Simulation summary

1. tetragonal SrPt₂Si₂ (space group No. 139): r2SCAN volume 18.6 Å³/atom
2. monoclinic SrSbSeF (space group No. 12), wavelength: 633, thickness: 10: r2SCAN reflectance at 633 nm 53 %, plasmonic quality −ε1/ε2 at 633 nm 0.31, lightness L* 66, redness a* 20, yellowness b* 1, chroma C* 20
3. trigonal Li₅Pt₃Sb₃ (space group No. 156): r2SCAN net magnetic moment 0.00 μB/atom
4. LiInH4 (space group I41/a): an optimally tuned hybrid (PBE-based, with a spin-orbit correction) calculated excess of the least direct gap over the band gap, by the optimally tuned hybrid 0.04 eV
5. rhombohedral La₄Yb (space group No. 166): linear response in PBEsol electron-phonon coupling λ 1.83
6. Li3Tl2Pb (space group P-3m1): r2SCAN density 8.32 g/cm³, energy above competing phases -2 meV/atom, cohesive energy 2.23 eV/atom, states at Fermi level 0.32 per eV per atom
7. hexagonal KSrP (space group No. 194): r2SCAN+rVV10 net magnetic moment 0.00 μB/atom
8. hexagonal potassium lanthanum fluoride (space group No. 174): r2SCAN net magnetic moment 0.00 μB/atom
9. hexagonal lanthanum polonide (LaPo) (space group No. 187): r2SCAN+rVV10 largest atomic moment 0.35 μB, magnetisation 0.14 T, size of the spin polarisation at Fermi level 8 %, lead of parallel spins over the best other order 5 meV per magnetic atom
10. Na3SrNiGe (space group P4/nmm): r2SCAN density 2.61 g/cm³, energy above competing phases 26 meV/atom, cohesive energy 2.51 eV/atom, states at Fermi level 0.46 per eV per atom
11. CaLu2C6 (space group I4/mmm): r2SCAN lightness L* 88, least plasma energy over polarisations 4.61 eV
12. tetragonal LaBiPo (space group No. 129): r2SCAN+rVV10 formation energy -1.25 eV/atom
13. monoclinic AgTe₂ (space group No. 12): r2SCAN density 7.18 g/cm³, energy above competing phases 60 meV/atom, cohesive energy 2.46 eV/atom, states at Fermi level 0.44 per eV per atom
14. tetragonal Ba₂ReO₅(CN) (space group No. 99): r2SCAN+rVV10 formation energy -1.92 eV/atom
15. rhombohedral CsHfS₂ (space group No. 166): PBE formation energy -1.40 eV/atom
16. C2HN3 (space group Cmc21): PBEsol formation energy 0.09 eV/atom